## one lead atom on an unsupported 1T-PtSe₂ monolayer with two selenium vacancies, one on each side, at the closest possible distance
HSE06+rVV10 on r2SCAN+rVV10 geometries results
remark: the same calculation in r2SCAN+rVV10 missed its lab check; may not be converged
E_ads at the most favorable site, referenced to the isolated atom, positive for binding: 4.32 eV
transition-state energy for penetration relative to the free atom: -3.03 eV
ΔE at the most stable site, relative to an adatom on the defect-free sheet: -2.77 eV
E_TS for penetration vs. adatom on the pristine sheet: -1.48 eV

## copper (Cu) (space group No. 225), Zn-Cl complex formed by replacing two Cu atoms with one Zn and one Cl, supercell size 108 sites, actual separation 5.13 Å, lattice-site separation 5.05 Å, 1 shared neighboring host atom
PBEsol on rescaled r2SCAN geometries results
remark: the same calculation in r2SCAN missed its lab check on indium's pairs in Cu and Ag
binding energy (positive for attraction): 0.010 eV

## atomic sulfur (one atom) on freestanding 1L 1H-WSe₂ with one vacancy in the top Se sublayer
rev-vdW-DF2 on r2SCAN+rVV10 geometries results
remark: barely checked against measurements
adsorption energy E_ads at the most favourable site (referenced to the free atom, positive means bound): 6.42 eV
energy of the deepest site relative to adsorption on the pristine sheet: -4.63 eV

## one cesium atom on an unsupported 1T-TiS₂ monolayer with two sulfur vacancies, one on each side, at the closest possible distance
HSE06+rVV10 on r2SCAN+rVV10 geometries results
remark: the same calculation in r2SCAN+rVV10 missed its lab check; the empty opening is metastable
E_ads at the most favorable site, referenced to the isolated atom, positive for binding: 3.56 eV
transition-state energy for penetration relative to the free atom: -0.01 eV
ΔE at the most stable site, relative to an adatom on the defect-free sheet: -0.16 eV
E_TS for penetration vs. adatom on the pristine sheet: 3.39 eV

## Nb adatom on free-standing 1L 1H-WSe₂ with a V_W + 3V_Se defect complex of adjacent sites, cut from the upper face
r2SCAN+rVV10 results
remark: this method missed its lab check
E_ads at the most favorable site, referenced to the isolated atom, positive for binding: 8.26 eV
energy relative to bulk Nb at its deepest site: -1.50 eV
ΔE at the most stable site, relative to an adatom on the defect-free sheet: -6.56 eV

## molybdenum (Mo) (space group No. 229), C_i–S_Mo defect pair, 108-atom host supercell, defects separated by 3.69 Å, no host atom adjacent to both, 6 molybdenum atoms next to the carbon
RPBE on rescaled r2SCAN geometries results
remark: not checked against measurements; the interaction reaches far, so further shells and periodic images may matter
binding energy (positive for attraction): 0.215 eV

## free-standing defect-free H-phase WSe₂ monolayer with one Pt adatom, at 4% biaxial tensile strain
rev-vdW-DF2 on r2SCAN+rVV10 geometries results
remark: the same calculation in r2SCAN+rVV10 missed its lab check
E_ads at the most favorable site, referenced to the isolated atom, positive for binding: 3.04 eV

## copper dialuminide (CuAl₂) (space group No. 140), pair of oxygen and sulfur interstitials, theta phase, supercell of 96 atoms when defect-free
RPBE on rescaled r2SCAN geometries results
remark: not checked against measurements; the lone S has another site of nearly the same energy; may not be converged with the k-mesh
maximum binding energy among the configurations examined (attraction positive): 0.099 eV

## one V atom on free-standing monolayer 1H-WSe2 with a vacancy of one W and three of its Se neighbours (cut from the upper face)
r2SCAN+rVV10 results
remark: this method missed its lab check
E_ads at the most favorable site, referenced to the isolated atom, positive for binding: 5.87 eV
energy relative to bulk V at its deepest site: -0.96 eV
ΔE at the most stable site, relative to an adatom on the defect-free sheet: -4.33 eV

## Ga adatom on free-standing 1L 1H-WSe₂ with a V_W + 3V_Se defect complex of adjacent sites, cut from the upper face
rev-vdW-DF2 on r2SCAN+rVV10 geometries results
remark: the same calculation in r2SCAN+rVV10 missed its lab check
E_ads at the most favorable site, referenced to the isolated atom, positive for binding: 2.81 eV
transition-state energy for penetration relative to the free atom: -2.04 eV
ΔE at the most stable site, relative to an adatom on the defect-free sheet: -1.85 eV
E_TS for penetration vs. adatom on the pristine sheet: -1.08 eV

## aluminium (Al) (space group No. 225), complex of two manganese atoms replacing two aluminum atoms, 108-site supercell, r = 2.86 Å, lattice-site spacing 2.82 Å, 4 shared neighbours of the host, ↑↑ moments
PBEsol on rescaled r2SCAN geometries results
remark: the same calculation in r2SCAN missed its lab check on indium's pairs in Cu and Ag; may not be converged with the k-mesh
binding energy (positive for attraction): -0.007 eV

## single Si atom on free-standing h-BN (monolayer), divacancy
r2SCAN+rVV10 results
remark: barely checked against measurements
adsorption energy E_ads at the most favourable site (referenced to the free atom, positive means bound): 9.35 eV